We ran rev-vdW-DF2 on the NiPdGe2(0 1 0) surface [P21/m, No. 11] (film thickness 7.0 Å) (remark: doubtful) and found that its DOS within ~0.2 eV of EF is 0.423 states/eV per atom.